At the vdW-DF3-opt2 level, a neutral La antisite on the Rh site (site 2 of 3) in La2Rh4AgSb3 [P-4m2, tetragonal] (30-atom supercell) (remark: doubtful: the average over energy may be far from the value at the Fermi level itself, and can even change the other way) shows a DOS within ~0.4 eV of E_F of 0.577 states/eV per atom.
At the DFT-HSE06 level, a W5Mo(110) slab [P4/mmm, tetragonal] (4.5-Å-thick slab) shows a workfunction of 4.7 eV.
According to DFT (LDA), Zn substituting for Al (site 2 of 3) in In2Al3P3As2 [Imm2] (1 in 15) has a calculated width of the largest electronic gap close to E_F of 1.115 eV and a calculated energy gap between occupied and unoccupied states of 0.000 eV.
At the DFT-PBEsol level, Cs5AuP2 [R-3m, rhombohedral] shows an average electron effective mass of 0.40 m₀.
At the DFT (LDA) level, the (100) surface of Nb2Pd [I4/mcm] (12.6 Å film) (remark: doubtful: it includes the strain energy of another functional's geometry) shows a surface energy per unit area of 2.2 J m-2.
According to DFT-PBEsol, a CsHgBiF6(11-20) slab [P312, trigonal] (12.5-Å-thick slab) has a surface energy per unit area of 0.2 J m-2.
According to DFT (LDA), Mg substituting for Ag (next to 5 Ag and 7 Al) in Ag4Al5 [C2/m] (1 in 12) has a DOS within ~0.4 eV of E_F of 0.332 states/eV per atom.
At the DFT-PBEsol level, a Sn-on-In substitution (14-fold site) in SrCaLa2In4 [R-3m, rhombohedral] (sublattice concentration 1/16) shows a DOS within ~0.4 eV of E_F of 0.691 states/eV per atom.
At the DFT-HSE06 level, a Pb3SSeTe(100) slab [C2/m, monoclinic] (13.0-Å-thick slab) shows a calculated E_g (direct) of 1.246 eV.
According to DFT-PBEsol, a (10-10) film of Cu2Al (about 11 Å thick ({211} on the underlying cubic axes), with Ag for the outermost Al) has a workfunction of 4.5 eV.
According to mBEEF, a P-on-O substitution in cubic perovskite potassium tantalate (sublattice concentration 1/24) has a calculated width of the largest electronic gap close to E_F of 0.420 eV and a calculated energy gap between occupied and unoccupied states of 0.419 eV. When undoped KTaO3 (perovskite, Pm-3m) is measured, the band gap is 3.5 eV.
At the GW (G₀W₀@r2SCAN) level, a neutral O-site vacancy (site 2 of 8) in Mg2Cd3Zn3O8 [Pm, monoclinic] (32-atom supercell) shows a calculated width of the largest electronic gap close to E_F of 1.590 eV and a calculated energy gap between occupied and unoccupied states of 1.590 eV.
According to DFT-PBEsol, neutral Kr in an interstitial position in Au3Ag12In [P4/mmm, tetragonal] (supercell size: 32 atoms, reference: pure elements) has an energy of formation of 7.6 eV.
At the DFT-PBEsol level, an As-on-S substitution (site 1 of 2) in PbSnSSe [Cm, monoclinic] (sublattice concentration 1/9) (remark: doubtful) shows a substitutional energy of 1.1 eV.
According to DFT-r2SCAN, the (100) surface of HgZnSeTe [Pmn21] (4.3 Å film) has an IP of 5.7 eV.
At the DFT-r2SCAN level, K2CuO2 [I4/mmm, tetragonal] shows an atomic volume of 20 A^3/atom.